Calculated properties

DFT (r2SCAN) gives a neutral Mn_Sn center in Ba3MnSn2O9 (barium manganese tin oxide) (No. 164) (30-atom cell, from the pure elements) an E_f of 0.2 eV.
DFT-PBEsol gives a neutral Ga_Cu center (site 2 of 5) in ordered Cu7In0.5Ga0.5 (No. 123) (32-atom cell, from the pure elements) an E_f of -0.4 eV.
DFT (r2SCAN) predicts that a neutral Mo vacancy (next to 3 S and 3 Se) in Mo3ReS4Se4 (Imm2) (24-atom cell, from the pure elements) (remark: doubtful: it includes the strain energy of another functional's geometry) has an E_f of 5.5 eV.
MS1 predicts that a neutral Au interstitial in Pd3Au12In (P4/mmm) (32-atom cell, from the pure elements) (remark: doubtful: it includes the strain energy of another functional's geometry) has an E_f of 2.5 eV.